DD-RSH-CAM run on zinc-blende AlP, W in an interstitial position (remark: a lower state may be missing; spin-orbit coupling matters here, and is left out; less sure for a partly filled d or f shell; this method missed its lab check) finished: (2+/+) charge transition level above the VBM = 0.85 eV, (2+/+) charge transition level below the CBM = 1.64 eV, (+/0) charge transition level above the VBM = 1.46 eV, (+/0) charge transition level below the CBM = 1.03 eV
G0W0 from r²SCAN + r²SCAN relaxation energies run on α-Ga2O3 (R-3c), Ni on Ga's site (remark: less sure for a partly filled d or f shell; the host's gap may be too narrow; not converged with the cell's size; not checked against measurements) finished: (+/0) charge transition level above the VBM = 2.15 eV